First-principles data

Q: What does PET-OMAD-S (machine-learned potential) give for AlGa4P4As in No. 119?
A: The bulk elastic modulus is 76 GPa.

Task: estimate the SCAN result for SnCoMn2 in No. 216 (biaxially strained by +2% in the (111) plane, cell otherwise fixed).
Answer: density of states within about 0.2 eV of the Fermi energy 0.212 states/eV per atom and Fermi velocity averaged over the Fermi surface 8.112 10⁵ m/s

Q: What does DFT (LDA) give for Ni5CoPtFe in No. 123?
A: The calculated energy gap is 0.00 eV.

Task: estimate the PBEsol+D3(BJ) result for BaB2C2 in No. 140.
Answer: E_form -0.26 eV atom⁻¹